First-principles data

| Formula | Case | Theory | Nearest-neighbor N-Mo distance (shortest) [Å] | net Bader charge of the N solute atom [e] | V_Voronoi(N solute) [Å³] |
|---|---|---|---|---|---|
| interstitial nitrogen in the asymmetric Σ75 52.2° grain boundary (3 -4 0)/(2 -11 10) of body-centred cubic molybdenum | site 104 of 147, sorted from most to least stable with an ML potential, 0.67 solute atoms nm⁻² | r2SCAN | 1.96 | -1.54 | 9.4 |